First-principles data

Q: What does r²SCAN+rVV10 give for FeNiTe (space group P-3m1)?
A: The electronic DOS in a window of about ±0.2 eV centered on the Fermi energy is 0.575 states/eV per atom, the spin polarisation near the Fermi level is -3.03 %, the G_VRH is 26.63 GPa, the Young's modulus E in the Hill approximation is 68.48 GPa, the C11 is 157.3 GPa and the C12 is 73.57 GPa.

Q: What does PBE0 give for Zn2HgMgTe2Se2 (space group C2) (remark: doubtful: it includes the strain energy of another functional's geometry)?
A: The mixing enthalpy with respect to I-42m MgHgZn2Se4 and I-42m MgHgZn2Te4 is 9.836 meV/atom.